Computed values

When the Sr₂MgTeO₆ (0001) surface (R-3) is calculated with r2SCAN, the ionization energy is 4.53 eV.
We ran r2SCAN on the (100) surface of Ba4NiP2 (I-42d) (no spin) and found that its ionization energy is 2.66 eV.
We ran r²SCAN+rVV10 on the (100) surface of KIn3Cl6 (Pmc21) and found that its ionization energy is 5.09 eV.
We ran r²SCAN+rVV10 on the (11-20) surface of BeInAsTe (R3m) and found that its ionization energy is 4.88 eV.
We ran r2SCAN on the (0001) surface of PbSnIr2O6 (P63/m) and found that its ionization energy is 3.39 eV.
We ran r²SCAN+rVV10 on the Cs₂GeCl₂F₂ (010) surface (Pnma) and found that its ionization energy is 5.61 eV.
When the (11-20) surface of AlSb3 (P3m1) is calculated with r²SCAN+rVV10, the ionization energy is 4.61 eV.
We ran r2SCAN on the (01-18) surface of CoAl(BO3)2 (R32) (no spin) and found that its ionization energy is 7.05 eV.
When the (0001) surface of BaGa2O4 (P-31m) is calculated with r2SCAN, the ionization energy is 4.76 eV.
We ran r2SCAN on the BaBi₄Sn₄O₁₅ (011) surface (Cmc2₁) and found that its ionization energy is 6.24 eV.
We ran r2SCAN on the Mg₂AsI₆F (001) surface (P-1) and found that its ionization energy is 6.48 eV.
When the olivine-type Mg₂SnSe₄ (100) surface is calculated with r²SCAN+rVV10, the ionization energy is 6.48 eV.
We ran r2SCAN on the LiAlSiTe₄ (100) surface (I-4) and found that its ionization energy is 5.44 eV.
When the Zn₂BeO₃ (010) surface (Cmc2₁) is calculated with r2SCAN, the ionization energy is 6.34 eV.
We ran r²SCAN+rVV10 on the (311) surface of CoIr2S4 (Fd-3m) and found that its ionization energy is 5.38 eV.
When the KGaAl₂SnP₄ (21-30) surface (P6₃mc) is calculated with r²SCAN+rVV10, the ionization energy is 4.34 eV.
When the MgZr₄N₆ (131) surface (C2/m) is calculated with PBEsol, the ionization energy is 4.24 eV.
When the Cs₂Li₂HfO₄ (001) surface (Cmce) is calculated with r2SCAN, the ionization energy is 3.16 eV.
We ran r2SCAN on the PtAsP (100) surface (P2₁3) and found that its ionization energy is 5.37 eV.
We ran r2SCAN on the (30-1) surface of Al3Te5 (P21/c) and found that its ionization energy is 5.27 eV.
When the MnGeO₄ (011) surface (P2₁/c) is calculated with r2SCAN, the ionization energy is 7.74 eV.
We ran r2SCAN on the NdLuSc₂O₆ (010) surface (Pmn2₁) (remark: 4f levels left out) and found that its ionization energy is 6.29 eV.
We ran r2SCAN on the Ca₅Fe₂N₄ (001) surface (P4/ncc) and found that its ionization energy is 2.01 eV.
We ran r2SCAN on the AcScO₃ (10-14) surface (R-3c) and found that its ionization energy is 5.85 eV.